Zr$_{4}$CO (#10), (001) facet, top layer half a plane of O, then Zr by r2SCAN meta-GGA → tensile surface stress averaged over directions 0.5 N/m
W$_{3}$B (#63), (100) facet, top layer W$_{3}$B, then W$_{3}$B by r2SCAN meta-GGA → tensile surface stress averaged over directions 2.2 N/m
SrNi$_{3}$Ge$_{2}$ (#194), (10$\bar{1}$0) facet, top layer half a plane of SrNi, then NiGe by r2SCAN meta-GGA → tensile surface stress averaged over directions -0.3 N/m
Mg2AgSn (P4/mmm), (102) surface, ending in Mg over AgSn by r2SCAN meta-GGA → tensile surface stress averaged over directions 1.7 N/m
Y$_{3}$Ge$_{4}$ (#63), (100) facet, top layer Y$_{3}$Ge$_{4}$, then Y$_{3}$Ge$_{4}$ by r2SCAN meta-GGA → tensile surface stress averaged over directions -0.1 N/m
YCo4B (P6/mmm), (10-11) surface, ending in half a plane of Y over Co by r2SCAN meta-GGA → tensile surface stress averaged over directions 0.9 N/m
Pt$_{2}$Ga$_{3}$ (#164), (10$\bar{1}$0) facet, top layer half a plane of Ga, then PtGa by r2SCAN meta-GGA → tensile surface stress averaged over directions 1.3 N/m
Fe$_{2}$Al$_{3}$Si$_{3}$ (#14), (010) facet, top layer Al, then Fe$_{4}$Al$_{4}$Si$_{6}$ by r2SCAN meta-GGA → tensile surface stress averaged over directions 1.4 N/m